Simulation summary

1. amorphous InGaZnO₄ quenched at 270 K/ps, O atom (bonded to 1 In, 1 Ga and 1 Zn; 4.00 Å from the defect) at an O vacancy (charge 0; the missing O was bonded to 2 In and 2 Zn; nearest metals Zn at 1.7 Å, In at 1.9 Å, In at 2.1 Å, Zn at 2.6 Å and Zn at 3.2 Å): HSE06 on r2SCAN geometries (remark: such values missed their lab check; a learned potential made the glass) ¹⁷O C_Q 4.98 MHz